Calculated properties

Zr2Ir6B (Fm-3m); r²SCAN; volume per atom 14.6 Å³ per atom
Mg<sub>3</sub>ZnSe<sub>4</sub> (#215); r²SCAN+rVV10; volume per atom 25.1 Å³ per atom
LiAg2P3S9 (C2/m); r²SCAN+rVV10; volume per atom 20.8 Å³ per atom
ZnW<sub>6</sub>O<sub>12</sub> (#148); r²SCAN; volume per atom 12.0 Å³ per atom
cubic La3Mg3HfNbO12 (Ia-3); r²SCAN; volume per atom 13.6 Å³ per atom
CsMgBeClF4 (F-43m); HSE06; volume per atom 16.2 Å³ per atom
Ca<sub>9</sub>Pt<sub>6</sub>H (#148); r²SCAN; volume per atom 23.1 Å³ per atom
K<sub>2</sub>Zn<sub>13</sub>Te<sub>14</sub> (#115); r²SCAN; volume per atom 29.2 Å³ per atom
CdP2H (C2221); r²SCAN; volume per atom 20.5 Å³ per atom
YRh<sub>2</sub>P<sub>2</sub> (#139); r²SCAN; volume per atom 15.4 Å³ per atom
Ti6AlGe (P-6m2); r²SCAN; volume per atom 16.2 Å³ per atom
Cs4MgCd5Te2S6 (P21); r²SCAN+rVV10; volume per atom 31.1 Å³ per atom
LiNi<sub>4</sub>Ga<sub>3</sub>Rh<sub>4</sub>O<sub>16</sub> (#115); r²SCAN; volume per atom 10.4 Å³ per atom
MgNiO<sub>3</sub> (#163); r²SCAN+rVV10; volume per atom 9.2 Å³ per atom
YHfN<sub>2</sub> (#166); r²SCAN; volume per atom 12.9 Å³ per atom
Ba<sub>3</sub>Pu<sub>2</sub>O<sub>7</sub> (#36); r²SCAN+rVV10; volume per atom 17.7 Å³ per atom